{"compound": "bare m-HfO2(-111) surface", "system": "C atom (in C9H21O3Ti; bonded to H, O and 2 C; one of 3 alike) of the adsorbed product of the step Ti(OiPr)4 → Ti(OiPr)3* + OiPr*, surface concentration Γ = 0.76 nm⁻²", "method": "r2SCAN ΔSCF on r2SCAN+rVV10 geometries", "remark": "its lab check passed, but had no case like this; the product may have lower forms", "binding energy E_b of the carbon 1s level with respect to the vacuum level of the surface without adsorbates (calibrated to one measured line) [eV]": 291.77}
{"compound": "bare AlN(10-10) surface", "system": "C atom (in C6H14N; bonded to H, N and 2 C; one of 2 alike) of the adsorbed product of the step SiH3(NiPr2) → SiH3* + NiPr2*, surface concentration Γ = 1.08 nm⁻²", "method": "HSE06 ΔSCF on r2SCAN+rVV10 geometries", "remark": "its lab check passed, but had no case like this; the product may have lower forms", "binding energy E_b of the carbon 1s level with respect to the vacuum level of the surface without adsorbates (calibrated to one measured line) [eV]": 290.65}